Compound  Symmetry  Case  Theory  Remark  Heat of formation [eV per atom]
Ta2WSi3C6  P3m1, No. 156  -  PET-OMat-S (machine-learned potential)  -  0.04
SrBi2S4  Cmcm, No. 63  -  DFT-PBEsol  -  -0.90
InAl3N2As2  R3m, No. 160  -  DFT-r2SCAN  -  -0.52
BaCa2Sn  Cmcm  -  AM05  doubtful: it includes the strain energy of another functional's geometry  -0.44
Hf3PtSe8  P1, No. 1  P1-type ordering  PET-OMAD-S+D3(BJ) (machine-learned potential)  doubtful: a label or description may not fit the structure that was computed  -1.00
Rh3PtCu3  R3m, No. 160  -  WC  doubtful: it includes the strain energy of another functional's geometry  0.06
CeNi3B2  P6/mmm, No. 191  -  DFT (LDA)  doubtful: it includes the strain energy of another functional's geometry  -0.39
Pb2Mg6Se7S  Cm, No. 8  -  DFT-PBEsol  doubtful: it relaxed to a cell whose proportions differ from the given one's by over 8%  -1.04
Ti2NiF9  P-3m1, No. 164  -  DFT-r2SCAN  doubtful  -3.31
Y4Ag3Hg  P4/mmm, No. 123  -  PET-MAD-S 1.6 (machine-learned potential)  -  -0.40
Nb2TaC2  C2/c, No. 15  -  BEEF-vdW  -  -0.60
Hg3Zn2S2Te3  Imm2  -  DFT-r2SCAN  -  -0.38
Mn2IrZn2PtAl2  P-4m2, No. 115  -  DFT-r2SCAN  -  -0.52
barium manganese tungstate  I4/mmm, No. 139  -  DFT-r2SCAN  not the ground state  -2.80
HfWN  P4/nmm, No. 129  -  r2SCAN+rVV10  -  -1.27
SnCdSSe  P2/m, No. 10  -  DFT-PBEsol  -  -0.46